[r2SCAN+U] CsVF4 [P2/c]: formation energy = -3.22 eV/atom
[r²SCAN] SmGdO2S [P3m1]: formation energy = -3.44 eV/atom
[r²SCAN] Zn9Ir2La [No. 141]: formation energy = -0.36 eV/atom
[r²SCAN] Al4CuLa [No. 63]: formation energy = -0.40 eV/atom